Computed values

elementary step *H$_2$ → 2 *H on Ru(0001) in the presence of 1.3 adsorbed EtCp per nm², 1.59 nm² surface supercell by RPBE//rev-vdW-DF2 (remark: the clean surface's cell may differ in width) -> change in apparent activation energy relative to the clean surface, both measured from the gas phase 0.19 eV
MoCl$_5$* → MoCl$_4$* + Cl* on Mo(110) with 5.3 × 10¹⁴ Cl atoms/cm² present beforehand, 1.12 nm² surface supercell by optB88-vdW//rev-vdW-DF2 (remark: the same calculation in rev-vdW-DF2 missed its lab check on clean surfaces' barriers; the layer rearranges into a higher form than its reference, and a lower one may exist; the barrier may be too low, as DFT didn't follow the whole path; the clean surface's value is doubtful) -> change in apparent activation energy relative to the clean surface, both measured from the gas phase 2.06 eV